Compound  Space group  Theory  Mean interatomic distance between tellurium and its 2 nearest neighbouring atoms [Å]  Mean interatomic distance between selenium and its 2 nearest neighbouring atoms [Å]
Ge2BiSbTe2Se3  Cm  PBE  2.930  2.751